Calculated properties

Compound, Space group, System, Theory, Remark, Ionization energy [eV]
In3P2Sb, No. 44, "(100) surface, 8.6 Å slab", RPBE+D3, -, 4.89
InGaSe2, -, "neutral In-on-Ga antisite in a sheet, 48-atom cell", PBEsol, doubtful, 5.31
CdSe, -, "film, in (10-10) orientation,, ~11 Å thick, outermost Se replaced by Te", PBEsol, -, 5.01
ordered In0.5Ga0.5As, No. 8, "(010) surface, 6.3 Å slab", PBE, -, 4.96
NaBiF6, No. 225, "(001) surface, 8.6 Å slab", r2SCAN, -, 10.57
CdZnSb3I, Cc, "(010) surface, 10.0 Å film", PBE, -, 4.57
Ge3Si2C, Imm2, "(100) surface, 3.6 Å film", PW91, -, 4.93
Al3N2P, Imm2, "(100) surface, 6.7 Å film", PBE, -, 5.49
zinc-blende BeS, F-43m, "(110) surface, 10.3 Å film", PBE, -, 6.51
Cd2PI, No. 160, "(11-20) surface, 8.7 Å slab", PBE, -, 5.30
HgSO4, No. 31, "two-dimensional structure, 2-layer stack", r2SCAN+rVV10, -, 7.35
InGaS3, No. 161, "(11-20) surface, 12.7 Å slab", PBEsol, -, 6.61
Pb6S3SeTe2, No. 10, "(110) surface, 11.5 Å slab", PBE, -, 4.66
FeS2, -, "film, in (001) orientation,, ~8 Å thick, outermost S replaced by Te", PBEsol, -, 4.46
AlB2P2Sb, No. 156, "(11-20) surface, 7.2 Å slab", PBE, -, 4.89
antifluorite Li2Se, -, "(111) surface, 6.9 Å slab", PBE0@PBE, -, 5.67